Simulation summary

r2SCAN+rVV10 gives Te (space group R-3m) (no spin) a formation energy from the elements of 0.07 eV/atom. When Te (amorphous) is measured, the formation enthalpy is 2.7 kcal/mol (298 K).
r2SCAN meta-GGA gives LiRh6In5 (space group Immm) a formation energy from the elements of -0.51 eV/atom.
HSE06 hybrid DFT gives CuSiAsS (space group R3m, #160) a formation energy from the elements of -0.38 eV/atom.
r2SCAN meta-GGA gives La18Pd15ZnSn14 (space group Amm2) a formation energy from the elements of -0.86 eV/atom.